Simulation summary

formula & system & functional & remark & change in adsorbate binding energy from the clean surface (positive = weakened, negative = strengthened) [eV] \\
\hline
Ir(cod)Cp adsorbed on Ir(111) precovered with 1.2 (Cp) per nm² & 1.61 nm² cell, cod: 1,5-cyclooctadiene & rev-vdW-DF2 & this method missed its lab check on clean surfaces; it binds differently on the clean surface & 0.17 \\
Mo(C6H6) adsorbed on Mo(110) precovered with 11.4 O per nm² & 1.75 nm² cell & rev-vdW-DF2 & this method missed its lab check on clean surfaces; the layer rearranges into a higher form than its reference, and a lower one may exist; an adsorbate's ring lies on the surface, and has nearly left its metal; the layer has a lower arrangement that the search missed; the clean surface was searched harder than the layer; the clean surface's cell may differ in width; it binds differently on the clean surface & 1.13 \\
H2 on CH2CHCH2-precovered Ru(0001) (2.9 CH2CHCH2/nm²) & slab cell with a surface area of 1.02 nm² & rev-vdW-DF2 & this method missed its lab check on clean surfaces; it may split as it lands & 0.10 \\
Rh(acac)(CO)2 adsorbed on Rh(211) precovered with 7.3 CO per nm² & 1.78 nm² cell, acac: acetylacetonate & r²SCAN+rVV10//rev-vdW-DF2 & the same calculation in rev-vdW-DF2 missed its lab check on clean surfaces; an adsorbed state may be short-lived; the slab's lower magnetic state isn't used; it binds differently on the clean surface & 1.67 \\